{"formula": "monoclinic NbWSe3Te", "sg": "Pm", "case": "Sb_Te center (next to 3 W), 1-in-4 replacement", "xc": "rev-vdW-DF2", "remark": "doubtful: it includes the strain energy of another functional's geometry", "energy of substitution [eV]": 1.44}
{"formula": "orthorhombic ordered Cd0.5Zn0.5Se", "sg": "Pmc21", "case": "neutral Cd_i center, supercell size: 32 atoms, reference: pure elements", "xc": "revPBE", "remark": "doubtful: it includes the strain energy of another functional's geometry", "energy of formation [eV]": 2.17}
{"formula": "orthorhombic PdCo5NiAgIn4", "sg": "Pmm2", "xc": "DFT (LDA)", "density of states N(E) averaged over approximately E_F ± 0.4 eV [states/eV per atom]": 1.192, "DOS spin polarization near E_F [%]": -47.66, "maximum local spin moment [μB]": 1.213}
{"formula": "trigonal Be2BiI (11-20) surface", "sg": "P3m1", "case": "6.2 Å thick film", "xc": "DFT (PBE)", "remark": "doubtful: the cells may differ in a second way, such as a distortion that only some of them made, so their differences needn't come from the stated change", "EA [eV]": 3.91}
{"formula": "MgO", "sg": "P42/mnm", "case": "(100) surface, 8.3 Å film", "xc": "r2SCAN+D4", "remark": "doubtful: it includes the strain energy of another functional's geometry", "E_surf [J m⁻²]": 1.05, "experimental value": "MgO (Fm-3m): surface energy = 1.2 J/m² ((100) face, fracture energy, fracture experiments)"}
{"formula": "galena (PbS)", "sg": "Fm-3m", "case": "(001) surface, 5.9 Å film", "xc": "DFT (PBEsol)", "E_surf [J m⁻²]": 0.17}
{"formula": "monoclinic AgS (010) surface", "sg": "C2/c", "case": "6.4 Å thick film", "xc": "PW91", "work function φ [eV]": 4.86}
{"formula": "hexagonal TaSe2", "sg": "P63/mmc", "case": "nanosheet, thickness 1 layer", "xc": "PBE+D3(BJ)", "cleavage energy [J m⁻²]": 0.55}
{"formula": "HfOTe", "sg": "P3m1", "case": "(11-20) surface, 7.1 Å film", "xc": "DFT (PBEsol)", "E_surf [J m⁻²]": 0.44}
{"formula": "monoclinic InGaS3 (100) surface", "sg": "C2/m", "case": "8.0 Å thick film", "xc": "DFT (PBEsol)", "VBM depth below vacuum [eV]": 6.77}
{"formula": "orthorhombic SnSi2CGe2", "sg": "Imm2", "xc": "WC", "density of states N(E) averaged over approximately E_F ± 0.2 eV [states/eV per atom]": 0.018}
{"formula": "rhombohedral GeSiCSn (11-20) surface", "sg": "R3m", "case": "3.8 Å thick film", "xc": "DFT (PBE)", "EA [eV]": 4.02}